crystal	space group	case	theory	remark	result
otherwise clean InP(110) surface	-	reaction AsHC(CH3)3* → AsH* + H* + CH2C(CH3)2(g) (β-hydride elimination; the group's β H atom goes to a surface P atom that is bonded to its site) at two bonded surface atoms (In-AsHC(CH3)3 and P-H), in-plane supercell area 1.47 nm²	r2SCAN+rVV10	-	d_H-P (new bond, final state) 1.42 Å
exit-channel complex of the protolysis SiF(NH2)3(g) + NH3(g) → Si(NH2)4(g) + HF(g)	-	spin-zero state	r2SCAN-D4//ωB97X-D3(BJ)	not checked against measurements	relative enthalpy ΔH at 298 K (isolated reactants taken as zero) 41.0 kJ/mol
reaction [Ce(C2H7O7P2)(H2O)7]³⁺ ⇌ [Ce(C2H6O7P2)(H2O)7]²⁺ + H⁺ in aqueous solution	-	ligand, in any protonation state: 1-hydroxyethane-1,1-diphosphonate	ωB97M-V/C-PCM//B3LYP-D4 with no outer waters and a literature proton hydration energy	the same calculation in ωB97M-V/SMD missed its lab check	acidity constant pK_a at 25 °C -12.4
interstitial hydrogen near the interface between amorphous ZrO2 and the underlying amorphous Al2O3	-	host a-ZrO2, depth from interface 2: 5.8 Å, bonded neighbors: 1 O at q = +1, 2 Zr at q = -1	DFT-HSE06	one site in one model; a metastable level; the H stays a proton, with its electrons on the stack's own atoms; this method missed its lab check	(0/-1) charge transition level above the VBM of amorphous ZrO2 2.97 eV; thermodynamic transition level (0/-1), energy below the conduction band minimum of amorphous ZrO2 2.09 eV; (0/-1) charge transition level above the VBM of amorphous Al2O3 2.60 eV; thermodynamic transition level (0/-1), energy below the conduction band minimum of amorphous Al2O3 2.84 eV
ordered In0.25Al0.75P	P-43m, cubic	interstitial Ru (Ru_i), chemically ordered alloy, elemental reservoirs (Δμ_i = 0 for all species)	rev-vdW-DF2 with HSE06 band edges	a lower state may be missing; not checked against measurements	defect formation energy at mid-gap 2.64 eV; q minimizing the formation energy E_f(q) at E_F = E_g/2 above the VBM 1 e
InMe3 adsorbed on α-cristobalite SiO2(101) with 4.9 NH2 per nm²	-	coverage 0.61 per nm², intact	r2SCAN+rVV10	the surface is metastable, as it has a lower form	shortest In-N bond length between adsorbate and surface 2.37 Å; largest adsorption-induced change in In-C bond length 0.026 Å
GaAs (gallium arsenide)	-	H-Sn pair (H_i–Sn_Ga), charge +1, spin 1/2, about C3v symmetry, nucleus: As with 1 H at 1.56 Å, 3 Ga at 2.48 Å and 1 Sn at 2.95 Å, 2.95 Å from the atom with the most spin	DFT-HSE06	this charge is never the stable one	⁷⁵As nuclear quadrupole coupling constant 79.8 MHz; η 0.00; N↑ − N↓ in the atom's Voronoi cell 0.042 electrons; s-projected spin magnetization within the atom's PAW sphere 0.017 electrons; net p-electron spin within the atom's projector augmented-wave sphere -0.024 electrons; atomic d spin population ρ_d (PAW sphere) 0.019 electrons
(111)-oriented silicon with hydrogen surface termination outside the reaction site	-	band of the Si-Cl stretch of Cl bonded to Si (2 modes per cell) at the reacting site after the step SiH2Cl2(g) → SiH2Cl* + Cl* (at two neighbouring top atoms (bare Si and bare Si)), 1.2 nm² per periodic cell	r2SCAN+rVV10	the product may have lower forms	minimum harmonic wavenumber among the band's modes 513 cm^-1; position of the band's highest-lying mode in the harmonic approximation 543 cm^-1; harmonic frequency (E ⊥ surface) 531 cm^-1; harmonic vibrational wavenumber for polarisation in the surface plane 542 cm^-1
O/Ag(111) with 6.9 O atoms nm⁻² adsorbed on the originally clean surface	-	0.86 nm² slab cell	r2SCAN+rVV10	a rebuilt layer, which a real surface needn't reach	⟨Q_Bader⟩ for added O bound to 4 Ag, the highest of which is more than 0.6 Å above it -0.99 e; average O-Ag bond length for added O bonded to 4 Ag (at least one of them more than 0.6 Å above the O) 2.166 Å
N2O adsorbed on Ru(0001) precovered with 5.9 CH3 per nm²	-	1.02 nm² cell	rev-vdW-DF2	-	minimum adsorbate–surface N–Ru distance 1.95 Å; minimum adsorbate–surface O–Ru distance 2.01 Å; d(N–N) in the adsorbate 1.21 Å; r(N–O) within the adsorbate 1.41 Å
gaseous [ZnF2]2	-	name: zinc difluoride dimer	G0W0@ωB97X-D3(BJ)//ωB97X-D3(BJ)	not checked against measurements	binding energy of occupied level 14, counted from the highest, with levels of like energy grouped 35.0 eV; binding energy of occupied level 15, counted from the highest, with levels of like energy grouped 36.9 eV
ordered In0.5Al0.5P	P-4m2, tetragonal	Ir at the Al position (Ir_Al)	DFT-HSE06	spin-orbit coupling matters here, and is left out; less sure for a partly filled d or f shell; a charge may not be stable	(1−/2−) level relative to the valence band maximum 2.05 eV; (1−/2−) level's depth below the conduction band minimum 0.21 eV
HfSiO4	I41/amd	La on Hf's site, charge 0, spin 1/2, about C1 symmetry, nucleus: O with 1 Si at 1.64 Å and 2 Hf at 2.12 to 2.27 Å, 2.7 Å from the atom with the most spin	DFT-HSE06	the defect's images may have set the spin's place	net p-electron spin within the atom's projector augmented-wave sphere 0.010 electrons
one B atom on free-standing monolayer h-BN with a four-atom hole (one B and its three neighbours)	-	at the penetration transition state	r2SCAN+rVV10	bonds of the sheet break open; changing places with one of the sheet's atoms may be far easier	highest harmonic normal-mode frequency of the guest with all host atoms fixed 1137 cm^-1; 2nd highest harmonic vibrational frequency of the guest (sheet fixed) 585 cm^-1; harmonic wavenumber of the guest with the sheet held still, 3rd highest mode, negative if imaginary -116 cm^-1
pre-reactive complex in the gas-phase insertion reaction of SiH(CH3)3 with SiHCl to give CH3SiH(CH3)SiHClCH3	-	spin-zero state	ωB97X-D3(BJ)	-	distance between the Si and C atoms whose bond is broken in the reaction 1.85 Å; Si-C Mayer bond order (bond broken by the reaction) 1.17; Si–Si distance (bond formed in the reaction) 2.96 Å; Si–Si Mayer bond order (bond formed in the reaction) 0.26; Si-C bond distance (bond that forms during the reaction) 3.67 Å; Si-C Mayer bond order (bond formed by the reaction) 0.00
Co	P6_3/mmc, hexagonal	self-supporting film (orientation (0001), thickness 0.79 nm), 4 layers of atoms, upper face decorated with ordered oxygen adatoms (9.6 nm⁻²), J ∥ [1-100], T = 300 K	r2SCAN on rescaled PBEsol geometries	not checked against measurements	width-normalized ballistic conductance 8.50 G₀/nm; ballistic Landauer conductance per cross-sectional area G/A 0.823 ×10¹⁵ S/m²; (G_bal/A)/(G_bal/A)_bulk 0.800; σ/σ_bulk in the constant relaxation time approximation with τ = τ_bulk 0.570; G↑/(G↑ + G↓) in the ballistic limit (↑ = majority spin) 42 %
amorphous phase of In-Ga-Zn-O with 2:1:3 cation stoichiometry	-	In atom (with a share of the trapped electrons; neighbours O at 2.05, 2.20, 2.39 and 2.41 Å; nearest metal In at 2.88 Å; 1.31 Å from the defect) at an O vacancy (charge 0; the missing O was bonded to 2 In and 2 Zn; nearest metals In at 1.3 Å, Zn at 2.1 Å, In at 2.4 Å, Zn at 3.1 Å and Zn at 3.1 Å)	LAK on r2SCAN geometries	such values missed their lab check, which had only other elements; a learned potential made the glass; the sign means little, as η is near 1	¹¹⁵In nuclear quadrupole coupling constant (C_Q) -295 MHz; quadrupole asymmetry parameter η 0.94
(0001) surface of β-Si3N4 bearing 6.0 NH2 and 6.0 NH per square nanometer	-	band of the twist of NH2 bonded to Hf and Si (mixed with the rock of NH2 bonded to Hf and Si; the lower in wavenumber of 2 such; one mode per cell) at the reacting site after the step N-H* + N-HfCl3* → (N)2HfCl2* + HCl (earlier: HfCl4 binds at N-H and loses Cl as HCl), 1.5 nm² per periodic cell	DFT-PBEsol	not checked against measurements; another conformer than in r2SCAN+rVV10; the product may have lower forms	IR intensity per cell from the dynamic dipole normal to the surface 27 km/mol
OH-terminated anatase TiO2(001) with 4.7 terminal OH groups per nm²	-	reaction O-H* + TiCp2Cl2 → O-Ti(C5H5)2Cl* + HCl (first ligand exchange), in-plane supercell area 1.28 nm²	RPBE//r2SCAN+rVV10	r2SCAN+rVV10 missed its lab check on barriers; a lower path may exist	ΔE‡ (largest minimum-to-saddle-point energy rise) 1.43 eV; transition-state energy relative to the separated reactants 1.37 eV; activation energy of the reverse reaction starting from an intermediate 0.62 eV
Pca2₁ Hf0.25Zr0.75O2 with 12.5% Ga on cation sites, compensated by vacancies on 3.12% of O sites	-	fully relaxed, single Zr21Hf7Ga4O62 SQS	DFT-HSE06	not checked against measurements; the polar phase is strongly distorted; uncertain, as one strain is very soft	K_VRH 178 GPa; VRH shear modulus 78 GPa
amorphous In-Ga-Zn oxide (In:Ga:Zn = 1:4:1)	-	H atom (neighbours Ga at 1.53 Å (which has 3 O); nearest O at 2.55 and 2.58 Å) at an O vacancy holding one H (charge -1; as H on metal; the missing O was bonded to 3 Ga; nearest metals Ga at 1.6 Å, Ga at 1.7 Å, Ga at 2.1 Å, Ga at 3.4 Å and Ga at 3.5 Å)	HSE06 on r2SCAN geometries	such values missed their lab check, which had only other elements; a learned potential made the glass; metals trap two of the electrons, and in HSE06 such forms are almost never as stable as charge +1	²H C_Q 0.081 MHz; quadrupole asymmetry parameter η 0.05
beta-Ga2O3	C2/m	Be on Ga's site next to Ca on Ga's site, in its lowest form at each charge	DFT-HSE06	the supercell may bias an open shell's anisotropy; not checked against measurements	change in defect formation energy at -1.5% volumetric strain under hydrostatic deformation, charge state -1, Fermi level at the VBM 78 meV; change in defect formation energy at +1.5% volumetric strain under hydrostatic deformation, charge state -1, Fermi level at the VBM -84 meV; strain-induced shift in formation energy under -2% in-plane biaxial strain on (001), q = -1, E_F = E_VBM 167 meV; strain-induced shift in formation energy under +2% in-plane biaxial strain on (001), q = -1, E_F = E_VBM -306 meV; change in defect formation energy at -1% strain under uniaxial stress along [100], charge state -1, Fermi level at the VBM 36 meV; change in defect formation energy at +1% strain under uniaxial stress along [100], charge state -1, Fermi level at the VBM -38 meV
antipolar Pbca-ZrO2 with 3.12% of the host cations replaced by zinc and 1.56% of the oxygen sites left vacant to compensate	-	on a (111) polar-phase template at 0% epitaxial strain, in its own energetically favored orientation, one Zr31ZnO63 quasirandom configuration	r2SCAN+rVV10	-	cell volume divided by the number of cation sites 33.82 Å3; in-plane film stress, averaged over the two in-plane directions (tensile > 0) 1.7 GPa
Langmuir–Hinshelwood step MoBr4* + Si* → MoBr3* + SiBr* on Si-precovered (16.9 Si per nm²), Si-terminated tetragonal MoSi2(112)	-	slab cell with a surface area of 1.24 nm²	RPBE//rev-vdW-DF2	the surface itself rearranges; the layer rearranges into a lower form than its reference; an adsorbed state may be short-lived; the layer has a lower arrangement that the search missed	activation energy relative to the separately adsorbed reactants 0.06 eV
non-crystalline Ga-Zn oxide of metal composition Ga:Zn = 5:1	-	O atom (bonded to 2 Ga; to 2 Ga and 1 Zn without the defect; 1.55 Å from the defect) at interstitial H (charge -1; as a hydroxyl; nearest metals Ga at 2.3 Å, Ga at 2.4 Å, Ga at 2.4 Å, Zn at 2.7 Å and Ga at 3.1 Å)	LAK on r2SCAN geometries	such values missed their lab check; a learned potential made the glass; metals trap two of the electrons; includes a lasting rearrangement of the glass	NQCC C_Q for ¹⁷O 3.81 MHz
surface-fluorinated (-111)-oriented monoclinic HfO2 (fluorine areal density 18.3 nm⁻²)	-	surface Hf atom (bonded to 3 O, 4 F and H; 2.2 Å below the adsorbate-free surface's top heavy atom) beside intact adsorbed SiHMe3, surface coverage 0.76 nm⁻²	PBEsol ΔSCF on r2SCAN+rVV10 geometries	its lab check passed, but had no case like this; the surface is metastable, as it has a lower form; a bond of the surface opens; less sure for a transition metal in a compound	hafnium 4f7/2 core-electron binding energy shift (ΔCEBE) from the same level in the substrate 0.77 eV
NbSi2 (niobium silicide)	P6_222, hexagonal	C40 structure, uniaxial tension along [0001], all other stress components relaxed	DFT-r2SCAN	-	ε_trans along [2-1-10] at ε_axial = +1% -0.2 %; ε_trans along [2-1-10] at ε_axial = +2.5% -0.5 %; ε_trans along [2-1-10] at ε_axial = +5% -0.9 %; ε_trans along [2-1-10] at ε_axial = +7.5% -1.4 %; ε_trans along [2-1-10] at ε_axial = +10% -1.7 %; ε_trans along [2-1-10] at ε_axial = +12.5% -2.0 %
MoP	P-6m2	Ni on Mo's site	DFT-r2SCAN	-	Ni Bader charge 0.26 e; magnetic moment on the Ni atom 0 Bohr magnetons; defect relaxation volume -1.8 Å3; shortest nickel-phosphorus distance 2.27 Å; shortest nickel-molybdenum distance 2.91 Å
non-crystalline Ga-Zn oxide of metal composition Ga:Zn = 1:1	-	O atom (bonded to 2 Ga and 1 Zn; to 3 Ga and 1 Zn without the defect; 1.86 Å from the defect) at an O vacancy (charge +2; the missing O was bonded to 2 Ga and 1 Zn; nearest metals Ga at 1.6 Å, Ga at 2.0 Å, Zn at 2.0 Å, Zn at 3.0 Å and Zn at 3.4 Å)	HSE06 on r2SCAN geometries	such values missed their lab check; a learned potential made the glass; includes a lasting rearrangement of the glass	NQCC C_Q for ¹⁷O 5.49 MHz
non-crystalline Ga-Zn oxide of metal composition Ga:Zn = 1:5	-	O atom (bonded to 1 Ga and 3 Zn; 3.58 Å from the defect) at interstitial H (charge -1; as a hydroxyl; nearest metals Zn at 2.3 Å, Zn at 2.4 Å, Zn at 2.5 Å, Ga at 2.5 Å and Zn at 2.7 Å)	DFT-r2SCAN	such values missed their lab check; a learned potential made the glass; metals trap two of the electrons, and in HSE06 such forms are almost never as stable as charge +1; includes a lasting rearrangement of the glass	NQCC C_Q for ¹⁷O 3.58 MHz; quadrupole asymmetry parameter η 0.43
hydroxylated hexagonal La2O3(0001), with 10.0 OH per nm²	-	surface O atom (bonded to H and 2 La, and to Al of the adsorbate; 0.2 Å above the adsorbate-free surface's top heavy atom) beside the adsorbed product of the step O-AlMeCl* + H2O → O-AlCl(OH)* + CH4 (earlier: AlMe2Cl monomer binds at O-H and loses Me as CH4), coverage 0.83 per nm²	r2SCAN on r2SCAN+rVV10 geometries	one of several forms of this termination; the surface is metastable, as it has a lower form; the product may have lower forms	ground-state q_Bader(O) -1.45 e
V2N	P-31m	Mn migration by the vacancy mechanism, on V's site, paired with a vacancy of V	optB86b-vdW on r2SCAN geometries	not checked against measurements	solute–vacancy binding energy (positive = attractive) 0.27 eV